DFT results

When a Pt2Ge (10-10)/BaAgP (10-10) Schottky contact is calculated with r2SCAN+rVV10 with HSE06 band edges (remark: this method failed a lab check: a barrier's change between two metals on one substrate), the Schottky barrier to the conduction band is 0.799 eV and the Schottky barrier to the valence band is -0.0639 eV. We ran r2SCAN with HSE06 band edges on the ZnS (110)–Gd interface (remark: this method failed a lab check: a barrier's change between two contacts on one III–V crystal; this method failed a lab check: a barrier's change between two nitrides or other such compounds on Si or Ge; 4f levels left out) and found that its Schottky barrier to the conduction band is 0.652 eV and its Schottky barrier to the valence band is 2.71 eV. When a WN (10-10)/AlSb (100) Schottky contact, coincidence cell 2 is calculated with r2SCAN+rVV10 with HSE06 band edges (remark: this method failed a lab check: a barrier's change between two metals on one substrate), the Schottky barrier to the conduction band is 1.55 eV and the Schottky barrier to the valence band is -0.000660 eV. When the Nb (110)/ML GeSe contact is calculated with r2SCAN+rVV10 with HSE06 band edges (remark: the sheet didn't stay whole; this method failed a lab check: a barrier's change between two contacts, against spectra), the Schottky barrier to the conduction band is 0.925 eV and the Schottky barrier to the valence band is 0.945 eV. When a hexagonal Co (0001)/ZnO (0001)B Schottky contact, coincidence cell 2 is calculated with r2SCAN+rVV10 with HSE06 band edges (remark: this method failed a lab check: a barrier's change between two metals on one substrate), the Schottky barrier to the conduction band is 0.211 eV and the Schottky barrier to the valence band is 2.31 eV. When the GaP (110)–Yb interface is calculated with r2SCAN with HSE06 band edges (remark: this method failed a lab check: a barrier's change between two contacts on one III–V crystal; this method failed a lab check: a barrier's change between two nitrides or other such compounds on Si or Ge), the Schottky barrier to the conduction band is 1.07 eV and the Schottky barrier to the valence band is 1.17 eV. When a Ti (10-11)/InGaP2 (100) [zincblende (110)] Schottky contact is calculated with r2SCAN+rVV10 with HSE06 band edges (remark: this method failed a lab check: a barrier's change between two metals on one substrate), the Schottky barrier to the conduction band is 0.739 eV and the Schottky barrier to the valence band is 1.04 eV. When a Ni (110)/AlN (11-20) Schottky contact, coincidence cell 3 is calculated with r2SCAN+rVV10 with HSE06 band edges (remark: this method failed a lab check: a barrier's change between two metals on one substrate), the Schottky barrier to the conduction band is 3.12 eV and the Schottky barrier to the valence band is 2.53 eV.